Within optB88-vdW//rev-vdW-DF2, CH2CH adsorbed on Si/Ti-terminated C54-TiSi2(131) (axes a < b < c) (remark: the same calculation in rev-vdW-DF2 missed its lab check) is found to have a formation energy w.r.t. CH4(g) + H2(g) of 1.24 eV.
Ni(111) with adsorbed Si(CH3)3 was studied in optB88-vdW//rev-vdW-DF2 (remark: the same calculation in rev-vdW-DF2 missed its lab check), where its formation energy referenced to gas-phase CH4, SiH4 and H2 equals -0.29 eV.